Calculated properties

gas-phase dissociative electron attachment e⁻ + InH2(NHtBu) → InH(NHtBu) + H⁻ by ωB97M-V//ωB97X-D3(BJ) (remark: not checked against measurements) -> 0 K thermochemical limit for the reaction 2.32 eV
gas-phase dissociative ionization e⁻ + SiH3CH2SiH2Me → SiH2Me + CH2SiH3⁺ (rearranged) + 2 e⁻, parent molecule: 1,3-disilabutane by PBE0-D3(BJ)//ωB97X-D3(BJ) (remark: not checked against measurements) -> 0 K thermochemical limit for the reaction 10.64 eV
the gas-phase ion-pair formation e⁻ + CuCp(OH) → CuCp⁺ + OH⁻ + e⁻ by B2GP-PLYP-D3(BJ)//ωB97X-D3(BJ) (remark: not checked against measurements; the double hybrid and the other functionals disagree) -> 0 K thermochemical limit for the reaction 8.02 eV
gas-phase reaction e + Rh(CO)3(NO) → NO⁺ + Rh(CO)3 + 2e by ωB97M-V//ωB97X-D3(BJ) (remark: not checked against measurements; far from the other functionals) -> 0 K thermochemical limit for the reaction 10.48 eV
the gas-phase dissociative electron attachment e⁻ + HfCl3Br → HfCl3⁻ + Br by CCSD(T)//ωB97X-D3(BJ) (remark: not checked against measurements) -> 0 K thermochemical limit for the reaction 3.06 eV
gas-phase dissociative electron attachment e⁻ + GeCl3(OtBu) → GeCl3⁻ + OtBu by PBE0-D3(BJ)//ωB97X-D3(BJ) (remark: not checked against measurements) -> 0 K thermochemical limit for the reaction -0.25 eV
gas-phase dissociative ionization e⁻ + Zr(vinyl)(OMe)3 → Zr(vinyl)(OMe)2⁺ + OCH3 + 2 e⁻ by B2GP-PLYP-D3(BJ)//ωB97X-D3(BJ) (remark: not checked against measurements) -> 0 K thermochemical limit for the reaction 10.70 eV
ion-pair production in the gas phase (e + CHF=CF → CHFC⁺ + F⁻ + e), parent molecule: 1,2-difluorovinyl radical by r2SCAN-D4//ωB97X-D3(BJ) (remark: not checked against measurements) -> 0 K thermochemical limit for the reaction 12.25 eV
gas-phase dissociative ionization e⁻ + Ag(MeCp) → Ag + MeCp⁺ + 2 e⁻ by PBE0-D3(BJ)//ωB97X-D3(BJ) (remark: not checked against measurements; a ground state's spin is unsure) -> 0 K thermochemical limit for the reaction 9.24 eV
gas-phase dissociative electron attachment e⁻ + GeMe2F2 → GeMe2F + F⁻ by PBE0-D3(BJ)//ωB97X-D3(BJ) (remark: not checked against measurements) -> 0 K thermochemical limit for the reaction 2.34 eV
gas-phase dissociative electron attachment e⁻ + W(NtBu)2(NMe2)2 → W(NtBu)2(NMe2)⁻ + NMe2 by PBE0-D3(BJ)//ωB97X-D3(BJ) (remark: not checked against measurements) -> 0 K thermochemical limit for the reaction 2.53 eV
gas-phase ion-pair formation e⁻ + HfCl4(NCMe) → HfCl3(NCMe)⁺ + Cl⁻ + e⁻, NCMe: acetonitrile by B2GP-PLYP-D3(BJ)//ωB97X-D3(BJ) (remark: not checked against measurements) -> 0 K thermochemical limit for the reaction 7.07 eV